Simulation summary

Calculations on Y₂B₄C (space group No. 71) with r²SCAN yield a states at the Fermi level of 0.22 per eV per atom.